First-principles data

Q: What does r²SCAN give for Cu6Pd2AuPt3 (space group I4mm) ((100) biaxial strain, ε = -1.5%)?
A: The cell parameter along the c axis is 20.42 Å, the ρ is 14.19 g/cc, the average nearest-neighbor distance is 2.582 Å, the d_min(Cu–first shell) is 2.568 Å, the d_max from Cu to its first coordination shell is 2.809 Å and the ε_⊥ (normal to the (100) plane) is 1.772 %.

Q: What does r²SCAN-L give for sudovikovite (PtSe2) (under +1.12% shear between [1-100] and [11-20])?
A: The near-Fermi-level density of states (DOS, window half-width ≈ 0.2 eV) is 0.165 states/eV per atom and the average v_F is 3.265 10⁵ m/s.